DFT results

[DFT (r2SCAN)] RbAuC2 (P4/mmm) (remark: doubtful: two programs disagree under PBEsol): avg. distance from Au to its 2 NNs = 1.976 angstrom